When Al₂NP (Pmc2₁, orthorhombic) is calculated with PBE+D4, the volume per atom is 14.6 Å^3/atom.
When LuRe6Sn6 (P6/mmm) (+2.4% biaxial strain in the (0001) plane, other dimensions held) is calculated with PET-OMAD-S (machine-learned potential), the total energy per atom referenced to zero strain is 27.83 meV per atom and the average of the two in-plane principal stresses (tension taken as positive) is 9.506 GPa.